DFT results

According to HISS+SOC, the (010) surface of Ag2Se (space group Pnma) (9.6 Å film) has a calculated smallest direct gap of 1.825 eV. When bulk Ag2Se (P212121) is measured, the band gap is 0.07 eV (approximate).

At the DFT-HSE06 level, LiV3O8 (lithium trivanadate) (space group P21/m, No. 11) shows a lattice constant a of 6.779 Å, a lattice constant b of 3.542 Å and a lattice constant c of 11.76 Å.

According to mBJ, TaVP2O10 (space group P4mm, No. 99) has a calculated band gap of 1.96 eV.

At the DFT-r2SCAN level, LiBa4Sb3O12 (space group Im-3m, No. 229) shows a lattice constant a of 8.239 Å. Experiment gives it a = 8.217 Å.

According to DFT-r2SCAN, LiInSi2O6(0 0 1) (space group C2/c, No. 15) (film 5.1 angstroms in thickness) has a surface energy of 1.45 J/m².

According to DFT (LDA), KO3Br(11-20) (space group R3m, No. 160) (film 11.9 angstroms in thickness) has a surface energy of 0.30 J/m².

According to DFT-PBEsol, Ba5CaSi12 (space group C2/m) (far pair) has a density of states within about 0.4 eV of the Fermi level of 0.531 states/eV per atom.

At the DFT-HSE06 level, Ti5Ru(10-10) (space group P63/mmc, No. 194) (film 9.4 angstroms in thickness) (remark: doubtful: it includes the strain energy of another functional's geometry) shows a surface energy of 1.72 J/m².

At the DFT-HSE06 level, a free-standing 2D crystal of Bi3SbGa2Te9 (space group Cm, No. 8) (number of layers: 1) shows a calculated band gap of 0.76 eV.

At the DFT-r2SCAN level, Li_Cu in PdCu4Sb (space group F-43m, No. 216) (1-in-16 replacement) shows a density of states within about 0.4 eV of the Fermi level of 0.398 states/eV per atom.

According to DFT-r2SCAN, Hf substituting for In in rock-salt InP (space group Fm-3m) (25% Hf) (remark: doubtful) has a change in volume per atom of -2.125 %.

According to HSEsol, the (11-20) surface of CsSrBr3 (cesium strontium bromide) (space group R3c, No. 161) (film 8.4 angstroms in thickness) has a calculated smallest direct gap of 5.347 eV.

At the DFT-PBEsol level, IrCu(1 0 0) (space group C2/m, No. 12) (film 10.7 angstroms in thickness) shows a work function of 5.33 eV.

At the MACE-MPA-0+D3(BJ) (machine-learned potential) level, CuAlSeTe(0 1 0) (space group Cc, No. 9) (film 4.1 angstroms in thickness) shows a surface energy of 0.48 J/m².

According to DFT-HSE06, P_Ga^0 (site 3 of 6) in InGa6P3Sb4 (space group Cm, No. 8) (supercell size: 42 atoms) (remark: doubtful: the moment doesn't fit the electron count, so bands are partly filled on this k-mesh) has a net spin moment of the cell of 1 μB and a largest spin moment on one atom of 0.133 μB.

At the DFT-r2SCAN level, CaHfNi2(1 1 0) (space group P4/mmm, No. 123) (film 9.1 angstroms in thickness) shows a work function of 3.20 eV.

At the DFT-r2SCAN level, Pb2Cd2S3Te (space group Cm) shows a formation energy of -0.61 eV per atom.

At the DFT-PBEsol level, Ru_Si in chalcopyrite zinc silicon phosphide (space group I-42d, No. 122) (10% Ru substitution) shows a calculated widest gap near the Fermi level of 0.655 eV and a calculated gap between filled and empty levels of 0.655 eV. As measured, undoped ZnSiP2 (chalcopyrite, I-42d) has a band gap of 2.07 eV (pseudodirect).

According to HSE12s, V_Pt^0 (next to 8 Al, 1 Ni, 4 Pt and 1 Ru) in RuPt2Ni2Al5 (space group P4mm, No. 99) (supercell size: 40 atoms) has a density of states within about 0.4 eV of the Fermi level of 0.291 states/eV per atom.

According to DFT-PBEsol, Pd_Ni in Mn4NiAuN2 (space group P-6m2, No. 187) (1-in-4 replacement) has a density of states within about 0.4 eV of the Fermi level of 0.676 states/eV per atom, a spin polarisation near the Fermi level of -21.97 %, a net spin moment of the cell of 39.98 μB and a largest spin moment on one atom of 2.378 μB.

At the DFT-r2SCAN level, monoclinic Pt3Si shows a density of states within about 0.2 eV of the Fermi level of 0.192 states/eV per atom.

At the PBEsol+DMFT level, Ba2Ir3RhGa10 (space group Cm) shows a largest lasting moment of a d shell in the paramagnet of 0.031 μB, a largest instantaneous moment of a d shell of 1.133 μB and a mass enhancement of the quasiparticles of 1.008.

According to DFT-PBEsol, Sc3VO6 (space group R-3, No. 148) has a calculated widest gap near the Fermi level of 2.788 eV.

According to r2SCAN+rVV10, a free-standing 2D crystal of Pb4O2SBr2 (space group C2/m, No. 12) (number of layers: 1) has a mean distance to the nearest neighbour of 2.505 Å, a height between the outermost atoms of 6.043 Å, a lattice constant a of 4.040 Å and a lattice constant b of 15.52 Å.

According to DFT-r2SCAN, In_Al (5-fold site) in LaAl3Si (space group I4mm, No. 107) (1-in-15 replacement) has a lattice constant a of 4.284 Å, a lattice constant c of 11.14 Å, a mean distance from the doped site to its 5 nearest neighbours of 2.716 Å and a change in volume per atom of 1.610 %.

At the PET-OMat-S (machine-learned potential) level, CoGe (space group Pnma) shows a volume of 13.3 Å³ per atom.

At the DFT-HSE06 level, V_Ca^0 in CaCO3 (calcium carbonate) (space group P-1, No. 2) (pure-element reservoirs, 30-atom supercell) (remark: doubtful: it includes the strain energy of another functional's geometry) shows a formation energy of 10.98 eV.

According to DFT-HSE06, Zr2Sn(1 0 1) (space group I4/mcm, No. 140) (film 6.6 angstroms in thickness) has a density of states within about 0.2 eV of the Fermi level of 0.767 states/eV per atom.

According to DFT-r2SCAN, Y2PtAl (space group P4/mmm, No. 123) has a lattice constant a of 3.578 Å, a lattice constant c of 6.963 Å, a density of 7.449 g/cm³, a mean distance to the nearest neighbour of 3.044 Å and a shortest distance between two atoms of 3.016 Å.

At the DFT-r2SCAN level, Ca2Pd6Sn(0001) (space group P-3m1, No. 164) (film 11.9 angstroms in thickness) shows a surface energy of 0.99 J/m².

At the DFT-PBEsol level, ordered Ga0.5Al0.5P0.25Sb0.75 (space group Cm, No. 8) shows a calculated smallest direct gap of 0.387 eV.

At the PET-OMat-S (machine-learned potential) level, Nb2CoRuAl (space group C2/c, No. 15) shows a formation energy of -0.23 eV per atom.